DFT results

compound	symmetry	case	functional	remark	result	measured
zinc-blende GaAs	-	K(i)	r²SCAN with HSE06 band edges	-	(+1/0) CTL above the VBM 1.35 eV; (+1/0) CTL below the CBM 0.01 eV	-
CsTaB2O6	Pmn21	W on Ta's site	r²SCAN with HSE06 band edges	-	(+1/0) CTL above the VBM 4.03 eV; (+1/0) CTL below the CBM 0.91 eV; (0/-1) CTL above the VBM 4.30 eV; (0/-1) CTL below the CBM 0.63 eV	-
zinc-blende CdS	-	Ta(i)	r²SCAN with HSE06 band edges	further charges may be stable	(+5/+4) CTL above the VBM 0.48 eV; (+5/+4) CTL below the CBM 1.63 eV; (+4/+3) CTL above the VBM 1.01 eV; (+4/+3) CTL below the CBM 1.10 eV	-
orthorhombic IrSbS	Pbca	H(i)	HSE06	-	(+1/-1) CTL above the VBM 1.62 eV; (+1/-1) CTL below the CBM 0.47 eV	-
cubic Ba2InNbO6	Fm-3m	W(Nb)	r²SCAN with HSE06 band edges	-	(+1/0) CTL above the VBM 4.14 eV; (+1/0) CTL below the CBM 0.98 eV; (0/-1) CTL above the VBM 4.59 eV; (0/-1) CTL below the CBM 0.53 eV	-
brannerite-type CdV2O6	C2/m	interstitial O	r²SCAN with HSE06 band edges	-	(+4/+3) CTL above the VBM 0.14 eV	-
tetragonal Ba4Bi2O	I4mm	O(i)	r²SCAN+rVV10 with HSE06 band edges	further charges may be stable	(0/-2) CTL above the VBM 0.15 eV	-
triclinic Ca4TiN4	P-1	N(i)	r²SCAN with HSE06 band edges	-	(+2/+1) CTL above the VBM 0.18 eV	-
triclinic TeSe	P1	Va(Te), site at 0 0 0, multiplicity 1, Wyckoff letter a	HSE06	further charges may be stable	(+2/0) CTL above the VBM 0.22 eV; (+2/0) CTL below the CBM 0.80 eV; (0/-1) CTL above the VBM 0.23 eV; (0/-1) CTL below the CBM 0.78 eV; (-1/-2) CTL above the VBM 0.28 eV; (-1/-2) CTL below the CBM 0.74 eV	-
monoclinic Cu2SiTe3	Cc	Si(i)	HSE06	-	(+2/+1) CTL above the VBM 0.04 eV; (+2/+1) CTL below the CBM 0.84 eV; (+1/0) CTL above the VBM 0.27 eV; (+1/0) CTL below the CBM 0.60 eV; (0/-1) CTL above the VBM 0.51 eV; (0/-1) CTL below the CBM 0.36 eV	-
monoclinic Tl2HfSe3	P21/m	Va(Se), 2e (0.13, 0.25, 0.69)	DD-RSH-CAM	further charges may be stable	(+2/+1) CTL above the VBM 0.56 eV; (+2/+1) CTL below the CBM 0.53 eV; (+1/0) CTL above the VBM 0.77 eV; (+1/0) CTL below the CBM 0.32 eV	-
Si-I	-	Al(i)	DD-RSH-CAM	further charges may be stable	(+1/0) CTL above the VBM 1.06 eV; (+1/0) CTL below the CBM 0.03 eV	Si (Fd-3m): defect level above the valence band = 0.17 eV (for Al, donor, interstitial, after irradiation)
chalcopyrite BeSnAs2	-	Va(Be)	HSE06	-	(-1/-2) CTL above the VBM 0.53 eV; (-1/-2) CTL below the CBM 0.81 eV	-
paracelsian-type SrGa2Si2O8	-	Va(Si), 4e (0.45, 0.7, 0.06)	HSE06	further charges may be stable	(+2/+1) CTL above the VBM 0.93 eV	-
cubic YAlF6	Fm-3m	Ti(Al)	r²SCAN with HSE06 band edges	-	(+1/0) CTL above the VBM 5.68 eV; (+1/0) CTL below the CBM 3.88 eV; (0/-1) CTL above the VBM 8.42 eV; (0/-1) CTL below the CBM 1.14 eV	-
rhombohedral LaAlO3	-	(Ca(La) + Va(Al)) complex	r²SCAN	the host may rearrange around Ca_La–v_Al(+1); a lower state of Ca_La–v_Al(+1) may be missing; the host may rearrange around Ca_La–v_Al(0); a level of Ca_La–v_Al may be missing	(+1/0) CTL above the VBM 0.11 eV	-
Bi6SeO12	R-3	V on Bi's site	r²SCAN with HSE06 band edges	further charges may be stable	(+2/0) CTL above the VBM 0.70 eV; (+2/0) CTL below the CBM 2.32 eV	-
normal spinel Mg2TiO4	Fd-3m	Ti(i)	r²SCAN with HSE06 band edges	-	(+1/0) CTL above the VBM 4.86 eV; (+1/0) CTL below the CBM 1.44 eV; (0/-1) CTL above the VBM 5.49 eV; (0/-1) CTL below the CBM 0.81 eV	-
monoclinic Ca4Ta2O9	P21/c	W(Ta), 4e (0.33, 0.51, 0.16)	r²SCAN with HSE06 band edges	further charges may be stable	(+1/0) CTL above the VBM 4.24 eV; (+1/0) CTL below the CBM 1.34 eV; (0/-1) CTL above the VBM 4.73 eV; (0/-1) CTL below the CBM 0.85 eV; (-1/-2) CTL above the VBM 5.08 eV; (-1/-2) CTL below the CBM 0.50 eV	-
monoclinic SrGa2As2	P2/m	H(i)	HSE06	-	(+1/-1) CTL above the VBM 0.25 eV; (+1/-1) CTL below the CBM 0.58 eV	-
tetragonal Ca3BN3	P4/mmm	Va(B)	r²SCAN with HSE06 band edges	-	(+1/0) CTL above the VBM 0.66 eV; (+1/0) CTL below the CBM 0.66 eV	-
tetragonal Ga4Sb3As	I-42m	As(i)	HSE06	-	(+1/-1) CTL above the VBM 0.59 eV; (+1/-1) CTL below the CBM 0.29 eV	-
orthorhombic Bi2O2(SeO4)	Ccce	Va(Bi)	r²SCAN with HSE06 band edges	further charges may be stable	(+2/+1) CTL above the VBM 0.58 eV	-
a-La0.1818Si0.1818O0.6364	-	Pt(i), averaged over sites	r²SCAN	the same calculation in HSE06 failed its lab check; a learned potential made the glass	(+4/+3) CTL above the VBM 0.20 eV; (+4/+2) CTL above the VBM 0.20 eV	-